r2SCAN predicts that Ga$_\text{In}$[0] (next to 2 As and 2 Sb) in Ga$_{3}$In$_{2}$AsSb$_{4}$ (Imm2) (30-site supercell, all Δμ = 0 relative to the elemental phases) has a defect formation enthalpy ΔH$_{f}$ of 0.02 eV. rVV10 gives H$_\text{i}$[0] in Ca$_{3}$Sb$_{2}$S$_{4}$Te$_{2}$ (C2/m) (33-site supercell, all Δμ = 0 relative to the elemental phases) a defect formation enthalpy ΔH$_{f}$ of 1.52 eV. SevenNet-0 (machine-learned potential) predicts that F$_\text{i}$[0] in Ga$_{3}$Cs$_{2}$ (Fmmm) (in the cesium-rich limit, using a cell of 30 atoms) has a defect formation enthalpy ΔH$_{f}$ of -4.18 eV. SevenNet-l3i5+D3(BJ) (machine-learned potential) gives a neutral O vacancy (site 4 of 12) in BaPdI4O12 (P1) (36-atom cell, from the pure elements) a defect formation enthalpy ΔH$_{f}$ of 1.58 eV. r2SCAN predicts that a neutral Sc interstitial in Ba2ScIrO6 (Fm-3m) (30-atom cell, from the pure elements) has a defect formation enthalpy ΔH$_{f}$ of -1.88 eV. r2SCAN+SOC predicts that a neutral Sn interstitial in AgAuSn (F-43m) (24-atom cell, from the pure elements) (remark: doubtful: it includes the strain energy of another functional's geometry) has a defect formation enthalpy ΔH$_{f}$ of 1.37 eV. PBEsol gives Sr$_\text{Rb}$[0] in CdSrRb$_{2}$As$_{2}$ (P$\bar{4}$m2) (24-site supercell, all Δμ = 0 relative to the elemental phases) a defect formation enthalpy ΔH$_{f}$ of -0.15 eV. PET-OMAD-S+D3(BJ) (machine-learned potential) gives V$_\text{Ga}$[0] (site 6 of 8) in Ga$_{8}$TeSe$_{6}$S (P3m1) (48-site supercell, all Δμ = 0 relative to the elemental phases) a defect formation enthalpy ΔH$_{f}$ of 1.17 eV. PET-OMat-S (machine-learned potential) predicts that In$_\text{P}$[0] (next to 3 Al and 1 In) in Al$_{3}$InP$_{2}$Sb$_{2}$ (P3m1) (32-site supercell, all Δμ = 0 relative to the elemental phases) has a defect formation enthalpy ΔH$_{f}$ of 2.40 eV. r2SCAN+SOC gives V$_\text{Zn}$[0] in GaZnBa (P6$_{3}$/mmc) (24-site supercell, all Δμ = 0 relative to the elemental phases) a defect formation enthalpy ΔH$_{f}$ of 0.86 eV. PBEsol predicts that a neutral Ac vacancy in MgAc2O4 (I4/mmm) (35-atom cell, from the pure elements) has a defect formation enthalpy ΔH$_{f}$ of 10.82 eV. vdW-DF3-opt1 gives a neutral Ta interstitial in Ca3TaN3 (Cmcm) (28-atom cell, from the pure elements) (remark: doubtful: it includes the strain energy of another functional's geometry) a defect formation enthalpy ΔH$_{f}$ of 4.91 eV. PBEsol gives Ar$_\text{i}$[0] in RuY$_{6}$I$_{10}$ (P$\bar{1}$) (34-site supercell, all Δμ = 0 relative to the elemental phases) a defect formation enthalpy ΔH$_{f}$ of 1.01 eV. r2SCAN gives a neutral Mn-on-Ti antisite in TiMn2Al (Fm-3m) (32-atom cell, from the pure elements) (remark: doubtful: the run may have ended in a false, metastable or unconverged electronic or spin state) a defect formation enthalpy ΔH$_{f}$ of 1.06 eV. MS-PBEl predicts that V$_\text{Se}$[0] (site 7 of 9) in Sn$_{3}$Ti$_{2}$SSe$_{9}$ (P1) (30-site supercell, all Δμ = 0 relative to the elemental phases) (remark: doubtful: it includes the strain energy of another functional's geometry) has a defect formation enthalpy ΔH$_{f}$ of 0.53 eV. TPSS gives V$_\text{Sn}$[0] in SnGe$_{2}$STe$_{2}$ (P3m1) (24-site supercell, all Δμ = 0 relative to the elemental phases) a defect formation enthalpy ΔH$_{f}$ of 0.98 eV. r2SCAN gives a neutral Al vacancy in Al2S2Se (I41md) (40-atom cell, from the pure elements) a defect formation enthalpy ΔH$_{f}$ of 4.91 eV. r2SCAN predicts that a neutral O vacancy (next to 2 Ti and 1 V) in Ti2VO5 (C2/c) (32-atom cell, from the pure elements) has a defect formation enthalpy ΔH$_{f}$ of 6.30 eV. PBEsol predicts that V$_\text{O}$[0] (3-fold site) in LiO$_{2}$ (P2$_{1}$/c) (in the oxygen-rich limit, using a cell of 24 atoms) has a defect formation enthalpy ΔH$_{f}$ of 0.74 eV. rev-vdW-DF2 predicts that a neutral Pt vacancy (site 1 of 2) in HfTiPt2Se8 (P2/m) (24-atom cell, from the pure elements) has a defect formation enthalpy ΔH$_{f}$ of 3.22 eV. HSE06 gives V$_\text{Sn}$[0] in Sn$_{2}$Ca$_{6}$O (Fm$\bar{3}$m) (36-site supercell, all Δμ = 0 relative to the elemental phases) (remark: doubtful: it includes the strain energy of another functional's geometry) a defect formation enthalpy ΔH$_{f}$ of 4.27 eV. r2SCAN predicts that V$_\text{Pd}$[0] (site 3 of 4) in Au$_{2}$Pd$_{9}$Pt (P4/mmm) (24-site supercell, all Δμ = 0 relative to the elemental phases) has a defect formation enthalpy ΔH$_{f}$ of 1.06 eV. r2SCAN+rVV10 predicts that V$_\text{Sn}$[0] in SnCrO$_{2}$ (P6$_{3}$/mmc) (32-site supercell, all Δμ = 0 relative to the elemental phases) (remark: doubtful: it includes the strain energy of another functional's geometry) has a defect formation enthalpy ΔH$_{f}$ of 0.73 eV. PBEsol gives V$_\text{Al}$[0] (next to 3 As and 1 P) in Al$_{3}$In$_{2}$PAs$_{4}$ (R3m) (40-site supercell, all Δμ = 0 relative to the elemental phases) a defect formation enthalpy ΔH$_{f}$ of 3.78 eV.